Simulation summary

Compound, Symmetry, Theory, Result
Al1 Ga1 O6 Te1, "P4₂nm, #102", r²SCAN, average vibrational frequency of the gallium atoms 241 cm⁻¹; average vibrational frequency of the aluminum atoms 406 cm⁻¹; average vibrational frequency of the tellurium atoms 271 cm⁻¹; average vibrational frequency of the oxygen atoms 513 cm⁻¹
EuB4O7, Pmn21, r²SCAN, average vibrational frequency of the europium atoms 100 cm⁻¹; average vibrational frequency of the boron atoms 843 cm⁻¹; average vibrational frequency of the oxygen atoms 601 cm⁻¹
Cd1 Hg2 Se1 Te2, "Cmc2₁, #36", r2SCAN+rVV10, average vibrational frequency of the mercury atoms 58 cm⁻¹; average vibrational frequency of the cadmium atoms 95 cm⁻¹; average vibrational frequency of the tellurium atoms 109 cm⁻¹; average vibrational frequency of the selenium atoms 144 cm⁻¹
Ca1 Mn2 N1 P1, "Cmcm, #63", r²SCAN, average vibrational frequency of the calcium atoms 198 cm⁻¹; average vibrational frequency of the manganese atoms 217 cm⁻¹; average vibrational frequency of the phosphorus atoms 279 cm⁻¹; average vibrational frequency of the nitrogen atoms 449 cm⁻¹
α-potassium yttrium tungstate, -, r²SCAN, average vibrational frequency of the potassium atoms 124 cm⁻¹; average vibrational frequency of the yttrium atoms 184 cm⁻¹; average vibrational frequency of the tungsten atoms 202 cm⁻¹; average vibrational frequency of the oxygen atoms 465 cm⁻¹
B2 Co1 W2, "Immm, #71", r²SCAN, average vibrational frequency of the tungsten atoms 165 cm⁻¹; average vibrational frequency of the cobalt atoms 256 cm⁻¹; average vibrational frequency of the boron atoms 565 cm⁻¹
Ag2 Ga1 S3, "Cc, #9", r²SCAN, average vibrational frequency of the silver atoms 80 cm⁻¹; average vibrational frequency of the gallium atoms 170 cm⁻¹; average vibrational frequency of the sulfur atoms 248 cm⁻¹
Mg5 Pd10 Si16, "F4̄3m, #216", r²SCAN, average vibrational frequency of the magnesium atoms 186 cm⁻¹; average vibrational frequency of the palladium atoms 145 cm⁻¹; average vibrational frequency of the silicon atoms 297 cm⁻¹
alpha-rubidium telluride, "Pnma, #62", r2SCAN+rVV10, average vibrational frequency of the rubidium atoms 66 cm⁻¹; average vibrational frequency of the tellurium atoms 67 cm⁻¹
Ba2 O10 Ru3, "C2/m, #12", r²SCAN, average vibrational frequency of the barium atoms 96 cm⁻¹; average vibrational frequency of the ruthenium atoms 254 cm⁻¹; average vibrational frequency of the oxygen atoms 416 cm⁻¹
BaAgBi, P63/mmc, r2SCAN+rVV10, average vibrational frequency of the barium atoms 77 cm⁻¹; average vibrational frequency of the silver atoms 85 cm⁻¹; average vibrational frequency of the bismuth atoms 75 cm⁻¹
Ni5 Si1, "Cmmm, #65", r²SCAN, average vibrational frequency of the nickel atoms 214 cm⁻¹; average vibrational frequency of the silicon atoms 278 cm⁻¹
Cu1 O6 Ru1 Te1, "C2/c, #15", r²SCAN, ⟨ω_ph⟩ 361 cm⁻¹; Debye temperature from the mean lattice vibrational frequency 692 K; largest phonon band gap 12 cm⁻¹; zero-point vibrational energy (ZPVE) 67.1 meV per atom; specific heat c_v at 298 K 0.439 J/(g K)
thorium(IV) nitride, "R3̄m, #166", r²SCAN, average vibrational frequency of the thorium atoms 118 cm⁻¹; average vibrational frequency of the nitrogen atoms 386 cm⁻¹
Fe1 P1 V1, "Pnma, #62", r²SCAN, average vibrational frequency of the vanadium atoms 227 cm⁻¹; average vibrational frequency of the iron atoms 280 cm⁻¹; average vibrational frequency of the phosphorus atoms 380 cm⁻¹
delafossite YCuO2, R-3m, r²SCAN, average vibrational frequency of the yttrium atoms 181 cm⁻¹; average vibrational frequency of the copper atoms 159 cm⁻¹; average vibrational frequency of the oxygen atoms 435 cm⁻¹
Mg1 Ni1 O7 P2, "P1̄, #2", r2SCAN+U, average vibrational frequency of the magnesium atoms 311 cm⁻¹; average vibrational frequency of the nickel atoms 209 cm⁻¹; average vibrational frequency of the phosphorus atoms 652 cm⁻¹; average vibrational frequency of the oxygen atoms 536 cm⁻¹
Mg2V2O7, P-1, r²SCAN, average vibrational frequency of the magnesium atoms 299 cm⁻¹; average vibrational frequency of the vanadium atoms 405 cm⁻¹; average vibrational frequency of the oxygen atoms 446 cm⁻¹
As4 Ba3 P2 Sr3, "P6̄2m, #189", r2SCAN+rVV10, average vibrational frequency of the barium atoms 92 cm⁻¹; average vibrational frequency of the strontium atoms 111 cm⁻¹; average vibrational frequency of the arsenic atoms 130 cm⁻¹; average vibrational frequency of the phosphorus atoms 209 cm⁻¹
Br4 Li2 Mg1, "Cmmm, #65", r²SCAN, average vibrational frequency of the lithium atoms 204 cm⁻¹; average vibrational frequency of the magnesium atoms 220 cm⁻¹; average vibrational frequency of the bromine atoms 99 cm⁻¹
potassium hexafluoroarsenate, "R3̄, #148", r²SCAN, average vibrational frequency of the potassium atoms 103 cm⁻¹; average vibrational frequency of the arsenic atoms 350 cm⁻¹; average vibrational frequency of the fluorine atoms 347 cm⁻¹
CsH3P2O6, P-1, r²SCAN, average vibrational frequency of the cesium atoms 51 cm⁻¹; average vibrational frequency of the hydrogen atoms 1460 cm⁻¹; average vibrational frequency of the phosphorus atoms 584 cm⁻¹; average vibrational frequency of the oxygen atoms 478 cm⁻¹
kesterite CZTS, -, r²SCAN, average vibrational frequency of the copper atoms 113 cm⁻¹; average vibrational frequency of the zinc atoms 145 cm⁻¹; average vibrational frequency of the tin atoms 141 cm⁻¹; average vibrational frequency of the sulfur atoms 267 cm⁻¹
Br6 K3 V1, "R3̄c, #167", r2SCAN+U+rVV10, average vibrational frequency of the potassium atoms 106 cm⁻¹; average vibrational frequency of the vanadium atoms 213 cm⁻¹; average vibrational frequency of the bromine atoms 97 cm⁻¹